At the PBE+D3 level, Ge5Sn3 (P3m1) (-3% biaxial strain in the (11-20) plane, other dimensions held) shows an average DOS within approximately ±0.2 eV of the Fermi level of 0.068 states/eV per atom, an E_strained − E_unstrained of 20.44 meV/atom and an average in-plane stress (tensile positive) of -4.137 GPa.

According to PBE, rhombohedral CoNiO3 (R-3) has an average DOS within approximately ±0.2 eV of the Fermi level of 0.401 states/eV per atom, a spin polarization around the Fermi energy of 95.83 % and a maximum local spin moment of 0.841 μ_B.

At the r2SCAN level, T-La2CuO4 (I4/mmm) (+1% uniaxial strain along [001]) shows an average DOS within approximately ±0.2 eV of the Fermi level of 0.142 states/eV per atom, an E_strained − E_unstrained of 0.844 meV/atom and a σ (uniaxial, tension positive) of 2.153 GPa.

At the PBE level, MnFeAlSb (P21) (-3% uniaxial strain along [001]) shows an average DOS within approximately ±0.2 eV of the Fermi level of 0.786 states/eV per atom, a spin polarization around the Fermi energy of -59.16 %, a maximum local spin moment of 2.291 μ_B, an E_strained − E_unstrained of 7.139 meV/atom and a σ (uniaxial, tension positive) of -5.241 GPa.

According to WC, L12 PtNi3 (Pm-3m) has an average DOS within approximately ±0.2 eV of the Fermi level of 1.611 states/eV per atom, an avg. Fermi velocity vF of 2.571 10⁵ m/s, a spin polarization around the Fermi energy of -62.36 % and a maximum local spin moment of 0.722 μ_B.

According to PBE+D3, Mg6Zn2CN (P4/mmm) (+1.6% biaxial strain in the (100) plane) has an average DOS within approximately ±0.2 eV of the Fermi level of 0.330 states/eV per atom.

At the LDA level, MoWP2Br2 (P-6m2) shows an average DOS within approximately ±0.2 eV of the Fermi level of 0.900 states/eV per atom.

At the SCAN level, hexagonal dihafnium sulfide (P6_3/mmc) (biaxial ε∥ = -2.4%, (0001) plane) shows an average DOS within approximately ±0.2 eV of the Fermi level of 0.446 states/eV per atom.